Calculated properties

According to r²SCAN+rVV10, TiF$_4$ adsorbed on a bare TiN(100) slab (undissociated, 0.86 molecules/nm²) has a shortest bond length between an F atom of the adsorbate and an Ti atom of the surface of 2.11 Å, a shortest bond length between an Ti atom of the adsorbate and an N atom of the surface of 1.88 Å and a largest adsorption-induced change in Ti-F bond length of 0.188 Å.
According to optB88-vdW, SF$_6$ adsorbate on a clean TiSi$_2$(001) substrate (C54 phase) (coverage 0.64 per nm², reacted: split into SF3 (on Si) and 3 × F (on Ti), 3 S-F bonds opened) (remark: the thin slab distorts; the surface is metastable, as it has a lower form) has a shortest bond length between an F atom of the adsorbate and an Ti atom of the surface of 1.80 Å.